Simulation summary

Compound	Case	Method	Remark	Stable charge with the Fermi level at the VBM of GaN [e]	Stable charge with the Fermi level at the CBM of GaN [e]
missing N atom near the interface of a SiO2 film on GaN(1-100)	d = 4.4 Å from interface 2 into GaN, NN: 4 Ga	TASK	one site in one model; shallow levels aren't counted	1	-1
missing O atom near the interface of an Al2O3 film on GaN(0001)	0.8 Å from the Ga-face GaN (0001) interface (interface 1) into the amorphous Al2O3	HISS	one site in one model; shallow levels aren't counted; a lower structure may be missing	2	0.00